First-principles data

With r2SCAN meta-GGA, we obtain for GaIn2Mg3Ba3 (space group #189) (+3% biaxial strain in (11-20), no Poisson relaxation) a mean density of states in a window of roughly ±0.2 eV centred on E_F of 0.923 states/eV per atom, a total energy per atom referenced to zero strain of 10.82 meV atom⁻¹ and a mean in-plane stress σ_∥ (positive = tensile) of 1.670 GPa. With HSE06 hybrid DFT, we obtain for Ga4Mn3PdY2 (space group #115) a mean density of states in a window of roughly ±0.2 eV centred on E_F of 0.352 states/eV per atom, a spin polarization ratio near the Fermi energy of 14.12 % and a max. atomic spin moment m_s of 4.336 μB. Calculations on Al3PdIr2Zr3 (space group #189) with WC yield a mean density of states in a window of roughly ±0.2 eV centred on E_F of 0.427 states/eV per atom. With LDA (VWN), we obtain for Al6CuPt (space group #123) (at 12 GPa) a mean density of states in a window of roughly ±0.2 eV centred on E_F of 0.345 states/eV per atom. With HSE06 hybrid DFT, we obtain for GaRu2Sc3 (space group #123) (+2% isotropic strain within the (001) plane) a mean density of states in a window of roughly ±0.2 eV centred on E_F of 0.355 states/eV per atom, a total energy per atom referenced to zero strain of 10.25 meV atom⁻¹ and a mean in-plane stress σ_∥ (positive = tensile) of 4.645 GPa. With DFT (PBEsol), we obtain for IrMoO5 (space group Amm2) (at 6 GPa) a mean density of states in a window of roughly ±0.2 eV centred on E_F of 0.251 states/eV per atom. Calculations on Sr2RuPt3Si4 (space group P-4m2) with r²SCAN+rVV10 yield a mean density of states in a window of roughly ±0.2 eV centred on E_F of 0.366 states/eV per atom. Calculations on BaSrMg2Si2 (space group P4mm) (-1.2% uniaxial strain along [100]) with r2SCAN meta-GGA yield a mean density of states in a window of roughly ±0.2 eV centred on E_F of 0.067 states/eV per atom, a total energy per atom referenced to zero strain of 0.995 meV atom⁻¹ and a tension-positive uniaxial stress of -0.969 GPa. Calculations on Ni3Co3W2 (space group #155) with r2SCAN meta-GGA yield a mean density of states in a window of roughly ±0.2 eV centred on E_F of 0.655 states/eV per atom. With DFT (PBEsol), we obtain for CuHfSiAs (space group #129) ([001], [100] shear strain component = +1.5%) a mean density of states in a window of roughly ±0.2 eV centred on E_F of 0.177 states/eV per atom, a total energy per atom referenced to zero strain of 0.890 meV atom⁻¹ and a shear stress σ_s of 1.248 GPa. Calculations on Ga2Ru3B2 (space group #65) (at the lattice parameters of Ru3Al2B2) with optB88-vdW yield a mean density of states in a window of roughly ±0.2 eV centred on E_F of 0.483 states/eV per atom. Calculations on Sr2SnTe5 (space group Cm) with HSE06 hybrid DFT yield a mean density of states in a window of roughly ±0.2 eV centred on E_F of 0.076 states/eV per atom. Calculations on antiperovskite Co3FeN (ε = +2.4% along [110], all other strain components zero) with rMGGAC yield a mean density of states in a window of roughly ±0.2 eV centred on E_F of 0.566 states/eV per atom, a spin polarization ratio near the Fermi energy of -82.49 % and a max. atomic spin moment m_s of 3.297 μB. Calculations on GaAlZnCoSc4 (space group #160) with vdW-DF2 yield a mean density of states in a window of roughly ±0.2 eV centred on E_F of 0.566 states/eV per atom, a spin polarization ratio near the Fermi energy of 8.39 % and a max. atomic spin moment m_s of 1.121 μB. With r2SCAN meta-GGA, we obtain for SrRuO3 (monostrontium ruthenate) (space group #186) a mean density of states in a window of roughly ±0.2 eV centred on E_F of 0.653 states/eV per atom. Calculations on ZrTaMo4 (space group Cmmm) with DFT (PBEsol) yield a mean density of states in a window of roughly ±0.2 eV centred on E_F of 0.537 states/eV per atom. With r2SCAN meta-GGA, we obtain for La2SbO2 (space group #139) (at the lattice parameters of Y2SbO2) a mean density of states in a window of roughly ±0.2 eV centred on E_F of 0.154 states/eV per atom. With r²SCAN+D3(BJ)-ATM, we obtain for RhTa5 (space group #65) (uniaxial strain ∥ [100]: +3%) (remark: doubtful: the average over energy may be far from the value at the Fermi level itself, and can even change the other way) a mean density of states in a window of roughly ±0.2 eV centred on E_F of 0.670 states/eV per atom. Calculations on CoLaGe (space group #129) (-2.25% isotropic strain within the (001) plane) with HSE06 hybrid DFT yield a mean density of states in a window of roughly ±0.2 eV centred on E_F of 0.440 states/eV per atom, a spin polarization ratio near the Fermi energy of 0.36 % and a max. atomic spin moment m_s of 0.852 μB. Calculations on Al2Pt2Lu (space group #129) (uniaxial strain ∥ [110]: -2%) with SG4 yield a mean density of states in a window of roughly ±0.2 eV centred on E_F of 0.448 states/eV per atom, a total energy per atom referenced to zero strain of 3.726 meV atom⁻¹ and a tension-positive uniaxial stress of -3.537 GPa. Calculations on CrCaO2 (space group #123) with TPSS (remark: not the ground state) yield a mean density of states in a window of roughly ±0.2 eV centred on E_F of 0.540 states/eV per atom, a Fermi-surface average of v_F of 2.544 10⁵ m/s and a max. atomic spin moment m_s of 2.720 μB. Calculations on CoRuVSi3 (space group #25) with DFT (PBEsol) yield a mean density of states in a window of roughly ±0.2 eV centred on E_F of 0.534 states/eV per atom. With HSEsol+SOC, we obtain for Al2CuIr (space group #67) a mean density of states in a window of roughly ±0.2 eV centred on E_F of 0.050 states/eV per atom. With TASK, we obtain for CrTi2 (space group #139) (-1.5% isotropic strain within the (001) plane) a mean density of states in a window of roughly ±0.2 eV centred on E_F of 1.431 states/eV per atom and a Fermi-surface average of v_F of 2.729 10⁵ m/s.